Task: estimate the DFT-PBEsol result for the (0 0 1) InO3Y surface (#62) (d_slab = 10.9 Å) (remark: doubtful: the cell isn't fully relaxed).
Answer: surface energy 1.36 J/m2